Computed values

compound & space group & case & method & remark & result \\
\hline
Ni2Al5 & C2/c & (001) surface, 16.5 Å film & HSE03 & - & electronic density of states near the Fermi level (within about 0.2 eV) 0.309 states/eV per atom \\
Ru3Pt2Ni & Cm & (010) surface, 5.4 Å film & HSE06 hybrid DFT & - & electronic density of states near the Fermi level (within about 0.2 eV) 0.556 states/eV per atom; spin polarization ratio near the Fermi energy 13.21 %; maximum site-projected spin moment 1.935 μB \\
(100)-oriented Ca1 Ir1 Ni1 P2 surface & I4̄m2, #119 & 9.9 Å slab & TM & - & electronic density of states near the Fermi level (within about 0.2 eV) 0.514 states/eV per atom \\
(001)-oriented B1 Nb1 W1 surface & Cmcm, #63 & 4.7 Å slab & GGA-PBEsol & - & electronic density of states near the Fermi level (within about 0.2 eV) 0.486 states/eV per atom \\
(001)-oriented Bi1 Zr8 surface & I4/mmm, #139 & 8.4 Å slab & HSE06 hybrid DFT & - & electronic density of states near the Fermi level (within about 0.2 eV) 0.925 states/eV per atom \\
As2 Ca2 Pt1 & C2/m, #12 & - & r2SCAN meta-GGA & - & electronic density of states near the Fermi level (within about 0.2 eV) 0.284 states/eV per atom \\
(010)-oriented Al3 Y3 Zn2 surface & Cmcm, #63 & 10.5 Å slab & r2SCAN+D3(BJ)-ATM & - & electronic density of states near the Fermi level (within about 0.2 eV) 0.501 states/eV per atom \\
Mn1 Sc1 Si1 & P4/nmm, #129 & - & GGA-PBEsol & - & electronic density of states near the Fermi level (within about 0.2 eV) 0.793 states/eV per atom; spin polarization ratio near the Fermi energy -18.18 %; GH 62.55 GPa; Hill Young's modulus EH 159.9 GPa; stiffness matrix element C11 162.4 GPa; stiffness matrix element C12 115.0 GPa \\
(100)-oriented Gd1 Pt2 Si2 surface & P4/nmm, #129 & 6.3 Å slab & BEEF-vdW & - & electronic density of states near the Fermi level (within about 0.2 eV) 0.819 states/eV per atom; spin polarization ratio near the Fermi energy -11.81 %; maximum site-projected spin moment 6.755 μB \\
Au4 Sn1 Y1 & P4/mmm, #123 & - & HSE06 hybrid DFT & - & electronic density of states near the Fermi level (within about 0.2 eV) 0.309 states/eV per atom \\
(110)-oriented Au8 V1 surface & I4/mmm, #139 & 6.2 Å slab & GGA-PBEsol & not the ground state & electronic density of states near the Fermi level (within about 0.2 eV) 0.754 states/eV per atom; maximum site-projected spin moment 2.182 μB \\
LaNi9In2 & P4/mbm & (100) surface, 8.2 Å film & optPBE-vdW & - & electronic density of states near the Fermi level (within about 0.2 eV) 1.223 states/eV per atom; spin polarization ratio near the Fermi energy -46.50 %; maximum site-projected spin moment 0.359 μB \\
Pt2 Sc1 Zn1 & I4̄m2, #119 & - & HSEsol & - & electronic density of states near the Fermi level (within about 0.2 eV) 0.263 states/eV per atom; mean Fermi velocity ⟨vF⟩ 7.392 10⁵ m/s \\
(112̄0)-oriented C3 Hf1 Nb1 V1 surface & P3m1, #156 & 4.7 Å slab & r2SCAN+rVV10+SOC & - & electronic density of states near the Fermi level (within about 0.2 eV) 0.421 states/eV per atom \\
NbW4Mo & Amm2 & - & r2SCAN meta-GGA & - & electronic density of states near the Fermi level (within about 0.2 eV) 0.399 states/eV per atom \\
(101̄0)-oriented Au1 In2 Ni1 surface & P3̄m1, #164 & 3.6 Å slab & r2SCAN meta-GGA & - & electronic density of states near the Fermi level (within about 0.2 eV) 0.536 states/eV per atom \\
(112̄0)-oriented Fe1 Pd3 surface & R3̄m, #166 & 5.4 Å slab & HSE06 hybrid DFT & doubtful: the cells may be in different spin or electronic states, so their differences needn't come from the stated change & electronic density of states near the Fermi level (within about 0.2 eV) 0.416 states/eV per atom; spin polarization ratio near the Fermi energy -47.42 %; maximum site-projected spin moment 3.487 μB \\
Ti2SnN & R3m & (11-20) surface, 7.7 Å film & HSE12s & - & electronic density of states near the Fermi level (within about 0.2 eV) 0.389 states/eV per atom \\
Al2 Ca1 Ga1 & - & (001) slab, approximately 11 Å thick, indexed in the ordered unit cell, with Mg on the outermost Al sites & r2SCAN meta-GGA & doubtful & electronic density of states near the Fermi level (within about 0.2 eV) 0.308 states/eV per atom \\
In2 La1 Pd1 & - & (001) slab, roughly 11 angstroms thick & rev-vdW-DF2 & - & electronic density of states near the Fermi level (within about 0.2 eV) 0.625 states/eV per atom \\
(110)-oriented Co5 Cu1 Ga4 surface & P4/mmm, #123 & 4.0 Å slab & r2SCAN meta-GGA & - & electronic density of states near the Fermi level (within about 0.2 eV) 0.513 states/eV per atom; spin polarization ratio near the Fermi energy -33.29 %; maximum site-projected spin moment 1.776 μB \\
Co3 Fe4 & I4/mmm, #139 & - & DFT-LDA & - & electronic density of states near the Fermi level (within about 0.2 eV) 0.820 states/eV per atom; spin polarization ratio near the Fermi energy -62.76 %; maximum site-projected spin moment 2.720 μB \\
Ba2Au2Sn & Immm & (010) surface, 9.6 Å film & r2SCAN+SOC & doubtful & electronic density of states near the Fermi level (within about 0.2 eV) 0.344 states/eV per atom \\
(110)-oriented Al1 Rh2 Ta1 surface & P4/mmm, #123 & 10.2 Å slab & GGA-PBEsol & - & electronic density of states near the Fermi level (within about 0.2 eV) 0.684 states/eV per atom \\
LuCuIn & P-62m & (10-10) surface, 6.3 Å film & r2SCAN meta-GGA & - & electronic density of states near the Fermi level (within about 0.2 eV) 0.842 states/eV per atom \\
Al5 Rh1 Ru4 & P4/m, #83 & - & HSE06 hybrid DFT & - & electronic density of states near the Fermi level (within about 0.2 eV) 0.498 states/eV per atom \\
Ba5Ga & P4/mmm & (110) surface, 8.8 Å film & DFT-LDA & - & electronic density of states near the Fermi level (within about 0.2 eV) 1.091 states/eV per atom \\
(100)-oriented Mo1 Ta3 surface & I4/mmm, #139 & 11.5 Å slab & optB86b-vdW & - & electronic density of states near the Fermi level (within about 0.2 eV) 1.110 states/eV per atom \\
IrPdSi2 & P21/m & (010) surface, 3.5 Å film & r2SCAN meta-GGA & - & electronic density of states near the Fermi level (within about 0.2 eV) 0.478 states/eV per atom \\
TaWMo4 & Cmmm & (100) surface, 4.5 Å film & r2SCAN meta-GGA & - & electronic density of states near the Fermi level (within about 0.2 eV) 0.994 states/eV per atom \\
La1 Ru3 Ta2 & P4/mmm, #123 & - & TM & - & electronic density of states near the Fermi level (within about 0.2 eV) 0.680 states/eV per atom \\
Ag4Zn5 & - & (100) film, about 8 Å thick ({110} on the underlying cubic axes), with Mg for the outermost Ag & r2SCAN meta-GGA & doubtful & electronic density of states near the Fermi level (within about 0.2 eV) 0.320 states/eV per atom \\